Compound	Space group	measured	Functional	Compression modulus [GPa]
AlPO₄	No. 12	AlPO4 (berlinite, P3121): bulk modulus 29.3 GPa (298 K, adiabatic, constant electric field)	r²SCAN	189
Ir₂MnSn	No. 123	-	r²SCAN	213